HCOOH* → HCOO* + H* on Mo(111) was studied in harmonic transition-state theory on optB88-vdW//rev-vdW-DF2 (remark: the same calculation in rev-vdW-DF2 missed its lab check on barriers), where its log10 k_f(200 °C) in s⁻¹ equals 7.9, its log10 k_f(300 °C) in s⁻¹ equals 8.8, its log10 k_f(400 °C) in s⁻¹ equals 9.4, its log10 of the reverse rate constant in s⁻¹ at 300 °C, per site at unit coverages equals -1.8 and its log10 of the reactive sticking coefficient at 300 °C equals 0.0.

detachment of CH2CCH2 from surface-bound Ru(CH2CCH2), with both CH2CCH2 and Ru staying adsorbed, on Ru(0001) was studied in harmonic transition-state theory on rev-vdW-DF2 (remark: this method missed its lab check on barriers), where its log10 k_f(200 °C) in s⁻¹ equals 10.4, its log10 k_f(300 °C) in s⁻¹ equals 10.9, its log10 k_f(400 °C) in s⁻¹ equals 11.3 and its log10 of the reverse rate constant in s⁻¹ at 300 °C, per site at unit coverages equals 10.0.